tetragonal cesium manganese bromide Cs₃MnBr₇ (space group P4/mbm) by r2SCAN with spin–orbit coupling -> magnetic anisotropy constant -0.059 MJ/m³, magnetic anisotropy energy -0.14 meV per magnetic atom, spin magnetisation 0.09 T
Zr2GaAl3 (space group R-3m) by DFT-r2SCAN -> mean Bader basin volume (Zr) 17.4 Å³, mean Bader basin volume (Ga) 22.7 Å³, mean Bader basin volume (Al) 15.6 Å³
tetragonal cesium radium chromium fluoride CsRa₂Cr₂F₁₁ (space group I4/mmm) by r2SCAN+U shifted to the HSE06 gap -> refractive index at 589 nm (across c) 1.52, refractive index at 589 nm (along c) 1.51
monoclinic nickel vanadium oxide Ni₂V₄O₉ (space group Cc) by r2SCAN+U -> elastic constant (C11) 327 GPa, elastic constant (C12) 158 GPa, elastic constant (C13) 151 GPa, elastic constant (C22) 330 GPa, elastic constant (C23) 147 GPa, elastic constant (C33) 332 GPa
tetragonal Cr₂YSi₂C (space group P4/mmm) by DFT-r2SCAN -> nearest neighbours (Cr–C) 1.97 Å, nearest neighbours (Si–Si) 2.38 Å, nearest neighbours (Y–C) 2.67 Å
tetragonal TaPd₉Sn₂ intermetallic (space group P4/mmm) by DFT-r2SCAN -> resistivity times mean free path along worst axis 71.5 ×10⁻¹⁶ Ω m²
rhombohedral AmGeO (space group R3̄m) by DFT-r2SCAN -> electron mass (in the ab plane) 2.0 m_e, electron mass (along c) 1.6 m_e
tetragonal Mg₂In₈Sn intermetallic (space group P4/mmm) by DFT-r2SCAN (remark: metallic, and in good metals electrons carry most of the heat) -> bulk over shear modulus 5.11, longitudinal sound speed 2.94 km/s, transverse sound speed 1.16 km/s, mean sound speed 1.31 km/s, Debye temperature 132 K, minimum lattice thermal conductivity 0.34 W/(m K)
hexagonal potassium lanthanum oxide KLaO₂ (space group P6₃/mmc) by DFT-r2SCAN -> electron effective mass 1.00 m_e
tetragonal lanthanum magnesium silicide La₂MgSi₂ (space group P4/mbm) by DFT-r2SCAN -> states at the Fermi level per eV per atom of its element (La 5d) 0.62, states at the Fermi level per eV per atom of its element (La 4f) 0.042, states at the Fermi level per eV per atom of its element (Si 3p) 0.12
TiBr3 (space group P-1) by r2SCAN+U+rVV10 shifted to the HSE06 gap -> refractive index at long wavelengths 2.08, electronic permittivity 4.34, refractive index at 589 nm 2.21, birefringence at long wavelengths 0.170, birefringence at 589 nm 0.262, onset of direct absorption at 1 per μm 2.41 eV
triclinic Ca₂BaSi₃O₉ (space group P1̄) by DFT-r2SCAN -> electron effective mass 0.46 m_e
monoclinic BaMgZn intermetallic (space group P2₁/c) by DFT-r2SCAN -> states at the Fermi level per eV per atom of its element (Ba 5d) 1.01, states at the Fermi level per eV per atom of its element (Zn 3d) 0.004
tetragonal ordered YPd₂Ga₀.₅Al₁.₅ (space group P4̄m2) by DFT-r2SCAN -> states at the Fermi level 0.60 per eV per atom
trigonal barium cobalt aluminum fluoride Ba₂Co₂AlF₁₁ (space group P3₂) by r2SCAN+U -> energy above hull 32 meV/atom, density 4.78 g/cm³
tetragonal BaScBi intermetallic (space group I4/mmm) by r2SCAN+rVV10 -> permittivity at 633 nm (ε1) 12, permittivity at 633 nm (ε2) 8.6